compound  case  functional  remark  result
thermal ALD of NiAl on Al/Ni-terminated NiAl(110) from Ni(CH2CHCH2)Cp, then AlH(CH3)2  doses: 10 Pa for 2 s then 100 Pa for 10 s, with 5 s purges  a mean-field microkinetic model on optB88-vdW//rev-vdW-DF2 (worse than guessing on published processes)  this model missed its lab check; the model has no sink for the precursor's carbon, so any that stays limits growth; saturation is unsure, as dense layers rebuild the surface; the cycles deposit an excess of the co-reactant's metal, with solid C favoured; the co-reactant alone keeps depositing its own metal  net growth per cycle (GPC) of Al at 300 °C 13 atoms/nm²; net growth per cycle (GPC) of Ni at 300 °C 0.00 atoms/nm²; net growth per cycle (GPC) of Al at 400 °C 500 atoms/nm²; net growth per cycle (GPC) of Ni at 400 °C 0.00 atoms/nm²
thermal ALD of RuAl on Al-terminated RuAl(100) from RuH2(PF3)4, then Al(C2H5)3  doses: 10 Pa for 2 s then 100 Pa for 10 s, with 5 s purges  a mean-field microkinetic model on r²SCAN+rVV10//rev-vdW-DF2 (worse than guessing on published processes)  this model missed its lab check; growth from the precursor alone may be false; no growth of RuAl, with solid RuP2 favoured; that may be false, as this functional puts deposition too far uphill; the co-reactant alone keeps depositing its own metal; not yet steady  net growth per cycle (GPC) of Al at 200 °C 0.0063 atoms/nm²; net growth per cycle (GPC) of Ru at 200 °C 0.00 atoms/nm²
thermal ALD of Al3Ti on Al-terminated Al3Ti(110) from Ti(N(CH3)2)2Cl2, then Al(N(CH3)2)3, then H2  doses: 10 Pa for 2 s then 100 Pa for 10 s then 100 Pa for 10 s, with 5 s purges  a mean-field microkinetic model on r²SCAN+rVV10//rev-vdW-DF2 (worse than guessing on published processes)  this model missed its lab check; growth from the precursor alone may be false; the model has no sink for the precursor's carbon, so any that stays limits growth; saturation is unsure, as dense layers rebuild the surface; no growth of Al3Ti, with solid TiC favoured; that may be false, as this functional puts deposition too far uphill; not yet steady  net growth per cycle (GPC) of Al at 200 °C 0.00 atoms/nm²; net growth per cycle (GPC) of Ti at 200 °C 0.00 atoms/nm²
thermal ALD of TiAl on Al-terminated γ-TiAl(110) from Ti(CH3CH(CH3)O)4, then AlH(CH3)2  doses: 10 Pa for 2 s then 100 Pa for 10 s, with 5 s purges  a mean-field microkinetic model on rev-vdW-DF2 (worse than guessing on published processes)  this model missed its lab check; the model has no sink for the precursor's carbon, so any that stays limits growth; saturation is unsure, as dense layers rebuild the surface; the cycles deposit an excess of the co-reactant's metal, with solid Al2O3 favoured; the co-reactant alone keeps depositing its own metal  net growth per cycle (GPC) of Al at 300 °C 3.8 atoms/nm²; net growth per cycle (GPC) of Ti at 300 °C 0.00 atoms/nm²; net growth per cycle (GPC) of Al at 400 °C 110 atoms/nm²; net growth per cycle (GPC) of Ti at 400 °C 0.00 atoms/nm²
thermal ALD of CuAl2 on Al-terminated θ-CuAl2(001) from Cu(acac)2, then Al(CH3CH(CH2)CH3)3  doses: 10 Pa for 2 s then 100 Pa for 10 s, with 5 s purges, acac: acetylacetonate  a mean-field microkinetic model on optB88-vdW//rev-vdW-DF2 (worse than guessing on published processes)  this model missed its lab check; the precursor already loosens a ligand as it lands; the model has no sink for the precursor's carbon, so any that stays limits growth; saturation is unsure, as dense layers rebuild the surface; no growth of CuAl2, with solid C favoured; that may be false, as this functional puts deposition too far uphill; the co-reactant alone keeps depositing its own metal  net growth per cycle (GPC) of Al at 400 °C 0.00 atoms/nm²; net growth per cycle (GPC) of Cu at 400 °C 0.00 atoms/nm²
thermal ALD of RhAl on Al/Rh-terminated RhAl(110) from RhF6, then AlCl3, then H2  doses: 10 Pa for 2 s then 100 Pa for 10 s then 100 Pa for 10 s, with 5 s purges  a mean-field microkinetic model on RPBE//rev-vdW-DF2 (worse than guessing on published processes)  this model missed its lab check; saturation is unsure, as dense layers rebuild the surface; self-limited growth, off the film's composition  net growth per cycle (GPC) of Al at 300 °C 0.00 atoms/nm²; net growth per cycle (GPC) of Rh at 300 °C 2.1 atoms/nm²; net growth per cycle (GPC) of Al at 400 °C 0.00 atoms/nm²; net growth per cycle (GPC) of Rh at 400 °C 2.3 atoms/nm²